DFT results

Mg2Cd2S3Se in P3m1, Hg substituting for Cd (next to 1 S and 3 Se), substitution level 1/8 by r²SCAN → unit-cell parameter a 4.136 Å, c-axis length 13.45 Å, average nearest-neighbor distance at the 4-coordinate dopant site 2.616 Å, relative variation of the volume per atom 0.143 %
Ta5Se2, nanosheet by r²SCAN → unit-cell parameter a 3.364 Å, height difference Δz between the highest and lowest atoms 8.936 Å
BaCaZn in P21/m by r²SCAN → unit-cell parameter a 4.499 Å, unit-cell parameter b 4.491 Å, c-axis length 11.85 Å, mass density 3.431 g/cc, average distance from each atom to its closest neighbor 3.067 Å, average distance between Zn and its 2 nearest neighbours 2.606 Å
Ag6SnSb in P4/mmm, Ga substituting for Sn, substitution level 1/4 by r²SCAN → unit-cell parameter a 4.222 Å, c-axis length 8.477 Å, average nearest-neighbor distance at the 12-coordinate dopant site 2.923 Å, relative variation of the volume per atom -1.194 %
MnSnSe4 in P2/m by r²SCAN+rVV10 → unit-cell parameter a 6.401 Å, unit-cell parameter b 3.710 Å, c-axis length 6.430 Å, mass density 5.615 g/cc, average distance from each atom to its closest neighbor 2.549 Å, lattice angle β of the conventional cell 108.6 °
MnAu2Ga in Pmmm by r²SCAN → unit-cell parameter a 3.561 Å, unit-cell parameter b 4.267 Å, c-axis length 4.350 Å
ZrIr2Zn in Fm-3m, Pd substituting for Ir, substitution level 1/16 by r²SCAN → unit-cell parameter a 6.308 Å, average nearest-neighbor distance at the 8-coordinate dopant site 2.735 Å, relative variation of the volume per atom 0.239 %
Cs2Mn3Se4 in Ibam, Fe substituting for Mn (site 1 of 2), 1 in 12 by r²SCAN (remark: not the ground state) → unit-cell parameter a 6.285 Å, unit-cell parameter b 12.04 Å, c-axis length 14.68 Å, average nearest-neighbor distance at the 4-coordinate dopant site 2.507 Å, relative variation of the volume per atom -0.668 %
CsAgBr2Cl in I4/mmm by r²SCAN → unit-cell parameter a 7.627 Å, c-axis length 10.68 Å
Na2TlNbO4 in I-42m by PBEsol → unit-cell parameter a 5.879 Å, c-axis length 7.536 Å, mass density 5.193 g/cc, average distance from each atom to its closest neighbor 2.086 Å, minimum nearest-neighbour distance 1.846 Å
CaScSn6 in P4/mmm by PBEsol → unit-cell parameter a 4.633 Å, c-axis length 9.180 Å
RbKCa2Sb2 in P4mm by HSE06 → unit-cell parameter a 5.366 Å, c-axis length 8.420 Å, mass density 3.070 g/cc, average distance from each atom to its closest neighbor 3.327 Å, mean nearest-neighbour distance of Rb 3.657 Å
Ag2CdSnSe4 in Pm, Al substituting for Cd, substitution level 1/4 by r²SCAN → unit-cell parameter a 6.985 Å, unit-cell parameter b 4.286 Å, c-axis length 7.455 Å, average nearest-neighbor distance at the 4-coordinate dopant site 2.411 Å, relative variation of the volume per atom -1.350 %
PdIn6 in P4/mmm by r²SCAN → unit-cell parameter a 4.532 Å, c-axis length 8.362 Å
Hf5TiC2N4 in C2/m, Zr substituting for Hf (site 2 of 3), doped with 10% zirconium by r²SCAN → unit-cell parameter a 16.54 Å, unit-cell parameter b 3.194 Å, c-axis length 5.552 Å, average nearest-neighbor distance at the 6-coordinate dopant site 2.299 Å, relative variation of the volume per atom 0.402 %
nickel dioxide (NiO2), nanosheet by r²SCAN → unit-cell parameter a 2.773 Å, height difference Δz between the highest and lowest atoms 1.881 Å